First-principles data

monoclinic LiPb2PdO6 in #14 | r2SCAN | principal component of the electric field gradient at the lithium site: 0.13 ×10²¹ V/m² | asymmetry parameter η of the Li EFG tensor: 0.26 | magnitude of the Li quadrupole coupling constant: 0.122 MHz | highest zero-field quadrupole resonance frequency of the Li nuclei: 0.062 MHz | principal component of the electric field gradient at the lead site: 17.7 ×10²¹ V/m² | asymmetry parameter η of the Pb EFG tensor: 0.80
B2 ScRh in #221 | r2SCAN | density of states at the Fermi level: 0.27 per eV per atom
monoclinic C15H16N2OS in #4 | r2SCAN+rVV10 | calculated minimum direct band gap: 3.38 eV
monoclinic Ag2CuRhO4 in #10 | r2SCAN+U | ρλ figure of merit along the worst transport axis: 49.0 ×10⁻¹⁶ Ω m² | spin polarization of the current: 99 %
tetragonal Sc2AsO2 in #139 | r2SCAN | atomic volume: 15 Å³ per atom
rhombohedral Mg4Pd3Cu in #166 | r2SCAN | formation energy per atom: -0.6 eV/atom
Ti3MnC2As2 in P3m1 | r2SCAN | net magnetization: 0.3 μB/atom
monoclinic C8H6FKO3 in #14 | r2SCAN+rVV10 shifted to the HSE06 gap | direct-transition absorption onset at α = 1 × 10⁴ cm⁻¹: 4.68 eV | calculated onset–gap separation (E_onset − E_gap): 0.06 eV | direct-transition absorption onset at α = 10 × 10⁴ cm⁻¹: 4.80 eV | direct-transition absorption coefficient α(589 nm): 0.00 per μm | limiting efficiency of a 0.5-micrometre-thick solar cell based on the direct absorption spectrum: 0.0 %
triclinic BaMg2(BO3)2 in #2 | r2SCAN | principal component of the electric field gradient at the barium site: 13.2 ×10²¹ V/m² | asymmetry parameter η of the Ba EFG tensor: 0.75 | magnitude of the Ba quadrupole coupling constant: 75.3 MHz | highest zero-field quadrupole resonance frequency of the Ba nuclei: 41.0 MHz | principal component of the electric field gradient at the magnesium site: 1.84 ×10²¹ V/m² | asymmetry parameter η of the Mg EFG tensor: 0.80
CuPH2Se4 in P1 | r2SCAN | energy above hull (E_hull): 24 meV atom⁻¹ | cohesive energy: 2.83 eV/atom | mass density: 4.07 g/cm^3
tetragonal Sr2InBi5 in #139 | r2SCAN+rVV10 | calculated band gap E_g: 0.0 eV
YPd2 in Cmcm | r2SCAN | minimum yttrium–palladium bond distance d_min: 2.83 Å
tetragonal CoZn3 in #139 | r2SCAN | average Bader charge of Co: -0.15 e | average Bader charge of Zn: 0.05 e
hexagonal Mg3Pd2Hg3 in #189 | r2SCAN | real permittivity ε′ at 633 nm: -22 | imaginary part of the dielectric function at 633 nm: 15
tetragonal Zr5Zn4In in #123 | r2SCAN | real permittivity ε′ at 633 nm: 5.6 | imaginary part of the dielectric function at 633 nm: 25
monoclinic Mn2Zn6Ge in #12 | r2SCAN | atomic volume: 14 Å³ per atom
orthorhombic ReAl6 in #63 | r2SCAN | partial DOS of Re 5d states at E_F per eV and Re atom: 0.34 | partial DOS of Al 3p states at E_F per eV and Al atom: 0.13
rhombohedral Cs2KIn3F12 in #166 | r2SCAN | formation energy per atom: -2.9 eV/atom
monoclinic Ca(OH)2 (calcium hydroxide) in #15 | r2SCAN shifted to the HSE06 gap | direct-transition absorption onset at α = 1 × 10⁴ cm⁻¹: 6.31 eV | calculated onset–gap separation (E_onset − E_gap): 0.06 eV | direct-transition absorption onset at α = 10 × 10⁴ cm⁻¹: 7.21 eV | direct-transition absorption coefficient α(589 nm): 0.00 per μm | limiting efficiency of a 0.5-micrometre-thick solar cell based on the direct absorption spectrum: 0.0 %
cubic TaFe4Rh in #216 | HSE06 | calculated band gap E_g: 0.0 eV
clinopyroxene NaMnGe2O6 | HSE06 | calculated minimum direct band gap: 2.74 eV
monoclinic Sr3BiV3O12 in #12 | r2SCAN | electron effective mass at 3° from the a axis: 2.2 m_0 | m_e* along b: 3.1 m_0 | electron effective mass at 3° from the normal to the ab plane: 6.8 m_0
trigonal Mg2CdO3 in #164 | r2SCAN | average Bader charge of Mg: 1.75 e | average Bader charge of Cd: 1.22 e | average Bader charge of O: -1.57 e
monoclinic RbAuS3 in #15 | r2SCAN+rVV10 | energy above hull (E_hull): 34 meV atom⁻¹ | cohesive energy: 3.30 eV/atom | mass density: 4.69 g/cm^3 | E_form (SOC): -0.522 eV/atom